Simulation summary

GaAl2PAs2 in No. 71 by GGA-PBEsol -> ΔEf -0.20 eV atom⁻¹
Ga3InP3Sb in Amm2 by r²SCAN -> ΔEf -0.38 eV atom⁻¹
MgNbCu4 in No. 216 by optPBE-vdW -> ΔEf 0.08 eV atom⁻¹
ordered Sn0.2Ge0.4Si0.4 in No. 160 by optB86b-vdW (remark: doubtful: it includes the strain energy of another functional's geometry) -> ΔEf 0.11 eV atom⁻¹